Computed values

1. Y2AsN (No. 123): HSE06 hybrid DFT (remark: doubtful: the cell and its end members may not have kept one structure) mixing enthalpy with respect to Fm-3m YN and Fm-3m YAs 495.2 meV per atom
2. Y4AsN3 (No. 221): HSE06 hybrid DFT (remark: doubtful: the cell and its end members may not have kept one structure) mixing enthalpy with respect to Fm-3m YN and Fm-3m YAs 437.8 meV per atom